Calculated properties

formula; space group; system; method; result
V3MoN4; P6_3/mmc, No. 194; -; r2SCAN; average volume per atom 9.0 A^3/atom
In4S3; C2/m, No. 12; temperature: 900, bands: hse06, carriers: holes, doping: 19; phonons at Γ and the response to a field (r²SCAN); "zero-frequency dielectric constant ε(0) given to AMSET 15.6; effective POP energy 15 meV"